Calculations on SrMnAsF(114) surface in P4/nmm (As-terminated, with Sr beneath, from the bulk band edges) with HSE06 hybrid DFT yield a valence band maximum below the vacuum level of 4.0 eV.
With HSE06 hybrid DFT, we obtain for Ba4P2O(001) surface in I4/mmm (Ba-terminated, with P beneath, from the bulk band edges) a valence band maximum below the vacuum level of 3.3 eV.
With r2SCAN+rVV10, we obtain for ordered Mg0.5Cd0.5Te(110) surface in Pmc2_1 (MgCdTe2-terminated, with MgCdTe2 beneath, from the bulk band edges) a valence band maximum below the vacuum level of 5.9 eV.
Calculations on the (010) facet of wilhelmkleinite (ZnFe2(AsO4)2(OH)2) (terminated by OH (out of FeAsO3H), with O, FeAsO2 (out of FeAsO3H), O, Zn, O and FeAsO3H beneath, from the bulk band edges) with HSE06 hybrid DFT yield a valence band maximum below the vacuum level of 11.1 eV.
With r2SCAN+rVV10, we obtain for Rb2PdSe2(001) surface in Immm (Rb-terminated, with PdSe2 beneath, from the bulk band edges) a valence band maximum below the vacuum level of 2.3 eV.
Calculations on Y2Zr8O19(001) surface in P-4m2 (O-terminated, with Zr, O and O beneath, from the bulk band edges) with r2SCAN meta-GGA yield a valence band maximum below the vacuum level of 7.6 eV.
With r2SCAN meta-GGA, we obtain for Sc2SeS2(010) surface in Immm (Sc2SeS2-terminated, with Sc2SeS2 beneath, from the bulk band edges) a valence band maximum below the vacuum level of 5.9 eV.
Calculations on the (100) surface of Be4Te3Se in P-4m2 (ending in Be2Te2 over Be2TeSe, from the bulk band edges) with r2SCAN meta-GGA yield a valence band maximum below the vacuum level of 5.6 eV.
Calculations on marcasite-type RuP2(110) surface (P-terminated, with P and 2 Ru beneath, from the bulk band edges) with r2SCAN meta-GGA yield a valence band maximum below the vacuum level of 5.7 eV.
Calculations on Ba2Mn(PO4)2(001) surface in P2_1/c (O-terminated, with Ba and PO2 beneath, from the bulk band edges) with r2SCAN+U yield a valence band maximum below the vacuum level of 4.6 eV.
With r2SCAN meta-GGA, we obtain for KLi3PbO4(114) surface in P-1 (KLi3PbO4-terminated, with KLi3PbO4 beneath, from the bulk band edges) a valence band maximum below the vacuum level of 5.5 eV.
With r2SCAN meta-GGA, we obtain for Y3ZrO6(21-34) surface in R-3 (Y-terminated, with YO2, Y and Zr2O8 beneath, from the bulk band edges) a valence band maximum below the vacuum level of 3.0 eV.